According to r2SCAN+rVV10, an unsupported 8-cation-layer Hf0.5Zr0.5O2 (100) slab cleaved from the tetragonal P42/nmc phase (Miller indices referred to a 3.6 × 3.6 × 5.2 Å cell, alternating Hf and Zr planes, clean surface) (remark: the same calculation in HSE06 missed its lab check; it may have no barrier to the lower form; only metastable; the k-mesh can miss a band edge) has a bulk-referenced ionization potential (average of the two surfaces) of 7.23 eV.